DFT results

Calculations on Rb substituting for K in KTlCl2 (P4/mmm) (1 in 8) with r²SCAN yield a substitution energy E$_{sub}$ of -0.03 eV. Calculations on an antimony substitutional on tin (Sb$_\text{Sn}$) in ordered Sn$_{0.125}$Ge$_{0.625}$Si$_{0.25}$ (I$\bar{4}$, no. 82) (1 in 5) with PBEsol yield a substitution energy E$_{sub}$ of 0.63 eV. With PET-OMat-S (machine-learned potential), we obtain for a manganese substitutional on vanadium (Mn$_\text{V}$) in Ni$_{3}$Se$_{4}$V (P$\bar{4}$3m, no. 215) (1 in 4) a substitution energy E$_{sub}$ of 1.02 eV. Calculations on Zn substituting for Cd (site 1 of 2) in MgCd3Te4 (Amm2) (1 in 12) with PBEsol yield a substitution energy E$_{sub}$ of 0.02 eV. Calculations on an antimony substitutional on silicon (Sb$_\text{Si}$) (site 5 of 5) in ordered Sn$_{1.5}$Si$_{2.5}$GeC$_{3}$ (P1, no. 1) (1 in 10) with PBEsol (remark: doubtful: the cells may differ in a second way, such as a distortion that only some of them made, so their differences needn't come from the stated change) yield a substitution energy E$_{sub}$ of 1.18 eV. Calculations on a scandium substitutional on zirconium (Sc$_\text{Zr}$) (site 2 of 2) in MoN$_{2}$Zr (R$\bar{3}$, no. 148) (1 in 12) with PBEsol yield a substitution energy E$_{sub}$ of -0.14 eV. Calculations on Ge substituting for In (next to 4 Sb) in In5P2AsSb2 (F222) (1 in 15) with MACE-MPA-0 (machine-learned potential) yield a substitution energy E$_{sub}$ of 0.79 eV. Calculations on a phosphorus substitutional on sulfur (P$_\text{S}$) (site 4 of 4) in Hg$_{2}$S$_{2}$SeZn (Cm, no. 8) (1 in 12) with HSE06 (remark: doubtful: it includes the strain energy of another functional's geometry) yield a substitution energy E$_{sub}$ of 2.15 eV. With HSE06, we obtain for a lead substitutional on zirconium (Pb$_\text{Zr}$) in N$_{3}$Ti$_{2}$Zr (P$\bar{3}$m1, no. 164) (1 in 8) a substitution energy E$_{sub}$ of 8.11 eV. Calculations on an aluminum substitutional on nickel (Al$_\text{Ni}$) (site 1 of 2) in Ni$_{2}$P$_{3}$Zr$_{2}$ (P$\bar{1}$, no. 2) (1 in 8) with PBEsol yield a substitution energy E$_{sub}$ of 1.03 eV. Calculations on Ag substituting for Cd in CdZn3Se3Te (R3m) (1 in 4) with HSE06 (remark: doubtful: it includes the strain energy of another functional's geometry) yield a substitution energy E$_{sub}$ of 1.96 eV. Calculations on Ga substituting for Cu (site 1 of 2) in Cu3AsS4 (I-42m) (1 in 12) with HSE06 (remark: doubtful: the run may have ended in a false, metastable or unconverged electronic or spin state) yield a substitution energy E$_{sub}$ of 0.42 eV. With r²SCAN, we obtain for a copper substitutional on zinc (Cu$_\text{Zn}$) in Ir$_{2}$VZn (P4/mmm, no. 123) (1 in 8) a substitution energy E$_{sub}$ of 0.80 eV. With r²SCAN, we obtain for a sodium substitutional on calcium (Na$_\text{Ca}$) in BaCa$_{2}$MgO$_{8}$Si$_{2}$ (P$\bar{3}$, no. 147) (1 in 6) a substitution energy E$_{sub}$ of 5.06 eV. With PBEsol, we obtain for Ga substituting for Si in Heusler MnCo2Si (Fm-3m) (1 in 8) a substitution energy E$_{sub}$ of 0.77 eV. Calculations on a germanium substitutional on aluminum (Ge$_\text{Al}$) in ordered Hf$_{0.5}$Zr$_{0.5}$In$_{0.5}$Al$_{0.5}$ (P4mm, no. 99) (1 in 8) with PBEsol yield a substitution energy E$_{sub}$ of -0.37 eV. Calculations on a nickel substitutional on copper (Ni$_\text{Cu}$) in AgCo$_{2}$Cu (I4/mmm, no. 139) (1 in 9) with r²SCAN (remark: doubtful: it includes the strain energy of another functional's geometry) yield a substitution energy E$_{sub}$ of 0.04 eV. Calculations on an indium substitutional on germanium (In$_\text{Ge}$) in GeSe$_{2}$ (I$\bar{4}$2d, no. 122) (1 in 16) with PBEsol yield a substitution energy E$_{sub}$ of 0.34 eV. With r²SCAN, we obtain for Ba substituting for Sr in CsSrF3 (Pm-3m) (1 in 8) a substitution energy E$_{sub}$ of 0.72 eV. With HSE06, we obtain for an aluminum substitutional on germanium (Al$_\text{Ge}$) (site 2 of 3) in Ge$_{4}$NiPt$_{3}$Y$_{2}$ (C222, no. 21) (1 in 12) a substitution energy E$_{sub}$ of -1.12 eV. Calculations on a sulfur substitutional on arsenic (S$_\text{As}$) (site 2 of 5) in Al$_{5}$As$_{5}$InSb (Pm, no. 6) (1 in 20) with mBEEF (remark: doubtful: it includes the strain energy of another functional's geometry) yield a substitution energy E$_{sub}$ of 0.61 eV. With MS-PBEl, we obtain for Au substituting for Ru (site 1 of 2) in Hf5Ru3 (P4/mmm) (1 in 12) (remark: doubtful: it includes the strain energy of another functional's geometry) a substitution energy E$_{sub}$ of 0.47 eV. With HSE06, we obtain for a silicon substitutional on bismuth (Si$_\text{Bi}$) in Ba$_{3}$BiO (R$\bar{3}$m, no. 166) (1 in 7) a substitution energy E$_{sub}$ of 1.52 eV. With PBEsol, we obtain for a cadmium substitutional on copper (Cd$_\text{Cu}$) in Cu$_{2}$OTi$_{4}$ (Fd$\bar{3}$m, no. 227) (1 in 8) a substitution energy E$_{sub}$ of 1.08 eV. Calculations on Tl substituting for In (site 1 of 2) in Mg12AuIn3 (P4/mmm) (1 in 6) with TM (remark: doubtful: it includes the strain energy of another functional's geometry) yield a substitution energy E$_{sub}$ of 0.21 eV. With r²SCAN, we obtain for a lithium substitutional on tin (Li$_\text{Sn}$) in O$_{4}$Sn$_{2}$Ti (P4$_{2}$/mbc, no. 135) (1 in 8) a substitution energy E$_{sub}$ of -0.94 eV. Calculations on an arsenic substitutional on silicon (As$_\text{Si}$) in Hf$_{2}$PdSi$_{2}$ (Immm, no. 71) (1 in 16) with HSE06 yield a substitution energy E$_{sub}$ of 0.03 eV. With HSE06, we obtain for Bi substituting for Al in D0c Pt3Al (1 in 8) (remark: doubtful: it includes the strain energy of another functional's geometry) a substitution energy E$_{sub}$ of 2.85 eV. Calculations on an indium substitutional on germanium (In$_\text{Ge}$) in GeV$_{7}$ (Pm$\bar{3}$, no. 200) (1 in 4) with HSE06 yield a substitution energy E$_{sub}$ of 2.33 eV. Calculations on S substituting for O in Ca6Ge2O (P21/c) (1 in 4) with LDA (remark: doubtful: it includes the strain energy of another functional's geometry) yield a substitution energy E$_{sub}$ of 2.66 eV. With PBEsol, we obtain for Y substituting for Ca in Ca2SiS4 (Fddd) (1 in 8) a substitution energy E$_{sub}$ of 0.90 eV. Calculations on Mg substituting for Sb in Sb2Se2Te (R-3m) (1 in 14) with r2SCAN+D3(BJ) (remark: doubtful) yield a substitution energy E$_{sub}$ of -1.87 eV.